{"formula": "In-Ga-O in the amorphous phase (In:Ga at. ratio 3:1)", "case": "Ga atom (neighbours O at 1.91, 1.94, 2.01 and 2.11 Å; H at 1.60 Å; nearest metal Ga at 3.11 Å; 1.6 Å from the defect) at interstitial H (charge -1; as H on metal; nearest metals Ga at 1.6 Å, Ga at 2.9 Å, In at 2.9 Å, In at 3.0 Å and Ga at 3.2 Å)", "xc": "LAK on r²SCAN geometries", "remark": "such values missed their lab check; a learned potential made the glass; usually not the lowest form at this charge", "C_Q (e²qQ/h) of ⁷¹Ga [MHz]": 17.5, "EFG asymmetry parameter η": 0.25}
{"formula": "amorphous In-Ga-Zn-O (In:Ga:Zn = 2:1:1)", "case": "Ga atom (with a share of the trapped electrons; neighbours O at 1.86, 1.88 and 2.03 Å; nearest metal Ga at 2.48 Å; 1.64 Å from the defect) at an O vacancy holding one H (charge -1; as H on metal; the missing O was bonded to 1 In, 2 Ga and 1 Zn; nearest metals Ga at 1.6 Å, Ga at 1.6 Å, Zn at 2.1 Å, In at 2.1 Å and In at 3.7 Å)", "xc": "HSE06 on r²SCAN geometries", "remark": "such values missed their lab check; a learned potential made the glass; it may ionize in a larger cell; metals trap two of the electrons, and in HSE06 such forms are almost never as stable as charge +1", "C_Q (e²qQ/h) of ⁷¹Ga [MHz]": -23.6, "EFG asymmetry parameter η": 0.74}
{"formula": "amorphous Ga2O3", "case": "Ga atom (bonded to 5 O; 3.30 Å from the defect) at an O vacancy holding two H (charge 0; as two H on metals; the missing O was bonded to 3 Ga; nearest metals Ga at 1.8 Å, Ga at 1.9 Å, Ga at 2.0 Å, Ga at 2.8 Å and Ga at 3.2 Å)", "xc": "HSE06 on r²SCAN geometries", "remark": "such values missed their lab check; a learned potential made the glass", "C_Q (e²qQ/h) of ⁷¹Ga [MHz]": -12.1}
{"formula": "amorphous In-Ga-Zn-O (In:Ga:Zn = 1:3:2)", "case": "Ga atom (bonded to 5 O; 2.51 Å from the defect) at interstitial H (charge +1; as a hydroxyl; nearest metals Ga at 2.5 Å, Ga at 2.5 Å, Ga at 3.3 Å, Zn at 3.4 Å and Ga at 3.5 Å)", "xc": "HSE06 on r²SCAN geometries", "remark": "such values missed their lab check; a learned potential made the glass; the sign means little, as η is near 1", "C_Q (e²qQ/h) of ⁷¹Ga [MHz]": 7.8}
{"formula": "amorphous In-Ga oxide (In:Ga = 1:2)", "case": "Ga atom (bonded to 4 O and 1 H; to 5 O without the defect; 1.87 Å from the defect) at an O vacancy holding one H (charge +1; as H on metal; the missing O was bonded to 1 In and 3 Ga; nearest metals Ga at 1.9 Å, Ga at 1.9 Å, Ga at 2.2 Å, In at 2.3 Å and Ga at 3.4 Å)", "xc": "LAK on r²SCAN geometries", "remark": "such values missed their lab check; a learned potential made the glass", "C_Q (e²qQ/h) of ⁷¹Ga [MHz]": -17.0}
{"formula": "In-Ga-O in the amorphous phase (In:Ga at. ratio 1:5)", "case": "Ga atom (bonded to 4 O; 3.60 Å from the defect) at interstitial H (charge -1; as H on metal; nearest metals Ga at 1.7 Å, In at 1.8 Å, Ga at 2.3 Å, In at 2.8 Å and Ga at 3.6 Å)", "xc": "HSE06 on r²SCAN geometries", "remark": "such values missed their lab check; a learned potential made the glass; usually not the lowest form at this charge; the sign means little, as η is near 1", "C_Q (e²qQ/h) of ⁷¹Ga [MHz]": 21.9}
{"formula": "Ga-Zn-O in the amorphous phase (Ga:Zn at. ratio 1:2)", "case": "Ga atom (bonded to 4 O; 3.61 Å from the defect) at an O vacancy with one H 3.8 Å away (charge -1; as H on metal; the missing O was bonded to 2 Ga and 1 Zn; the metals nearest to the vacant site are Zn at 1.7 Å, Ga at 1.8 Å, Zn at 2.1 Å, Zn at 2.4 Å and Zn at 2.8 Å)", "xc": "HSE06 on r²SCAN geometries", "remark": "such values missed their lab check; a learned potential made the glass; metals trap two of the electrons, and in HSE06 such forms are almost never as stable as charge +1", "C_Q (e²qQ/h) of ⁷¹Ga [MHz]": -12.0}
{"formula": "In-Ga-O in the amorphous phase (In:Ga at. ratio 2:1)", "case": "Ga atom (neighbours O at 1.89, 1.95, 1.97 and 1.98 Å; H at 1.65 Å; nearest metal Ga at 3.10 Å; 1.65 Å from the defect) at an O vacancy holding one H (charge +1; as H on metal; the missing O was bonded to 1 In and 2 Ga; nearest metals In at 1.6 Å, Ga at 1.9 Å, Ga at 3.2 Å, In at 3.2 Å and Ga at 3.3 Å)", "xc": "DFT-r2SCAN", "remark": "such values missed their lab check; a learned potential made the glass; includes a lasting rearrangement of the glass; the sign means little, as η is near 1", "C_Q (e²qQ/h) of ⁷¹Ga [MHz]": 9.7, "EFG asymmetry parameter η": 0.92}
{"formula": "amorphous In-Ga-Zn-O (In:Ga:Zn = 1:1:4)", "case": "Ga atom (bonded to 4 O; 3.11 Å from the defect) at an O vacancy with one H 3.0 Å away (charge -1; as H on metal; the missing O was bonded to 1 In and 2 Zn; the metals nearest to the vacant site are In at 1.5 Å, Zn at 1.7 Å, Zn at 2.6 Å, Ga at 3.1 Å and Zn at 3.1 Å)", "xc": "LAK on r²SCAN geometries", "remark": "such values missed their lab check; a learned potential made the glass; metals trap two of the electrons, and in HSE06 such forms are almost never as stable as charge +1", "C_Q (e²qQ/h) of ⁷¹Ga [MHz]": 22.4}
{"formula": "Ga-Zn-O in the amorphous phase (Ga:Zn at. ratio 5:1)", "case": "Ga atom (bonded to 4 O; 2.40 Å from the defect) at an O vacancy holding two H (charge +2; as one H on metal and a hydroxyl; the missing O was bonded to 3 Ga; nearest metals Ga at 1.8 Å, Ga at 2.0 Å, Ga at 2.2 Å, Ga at 3.1 Å and Zn at 3.6 Å)", "xc": "HSE06 on r²SCAN geometries", "remark": "such values missed their lab check; a learned potential made the glass; the sign means little, as η is near 1", "C_Q (e²qQ/h) of ⁷¹Ga [MHz]": 12.8}
{"formula": "Ga-Zn-O in the amorphous phase (Ga:Zn at. ratio 1:1)", "case": "Ga atom (bonded to 4 O at 1.83 to 1.89 Å), defect-free, quenched sample 6", "xc": "DFT-r2SCAN", "remark": "such values missed their lab check; a learned potential made the glass", "C_Q (e²qQ/h) of ⁷¹Ga [MHz]": 18.5, "EFG asymmetry parameter η": 0.19}
{"formula": "amorphous In-Ga-Zn oxide (In:Ga:Zn = 1:4:1)", "case": "Ga atom (bonded to 5 O; 3.97 Å from the defect) at interstitial H (charge -1; as a hydroxyl; nearest metals Zn at 2.4 Å, Ga at 2.5 Å, In at 2.6 Å, Zn at 2.7 Å and Zn at 2.7 Å)", "xc": "DFT-r2SCAN", "remark": "such values missed their lab check; a learned potential made the glass; it may ionize in a larger cell; metals trap two of the electrons, and in HSE06 such forms are almost never as stable as charge +1", "C_Q (e²qQ/h) of ⁷¹Ga [MHz]": -7.4, "EFG asymmetry parameter η": 0.68}